DFT results

With WC, we obtain for Ni2Al3 [#139] a near-Fermi-level density of states (DOS, window half-width ≈ 0.2 eV) of 0.268 states/eV per atom.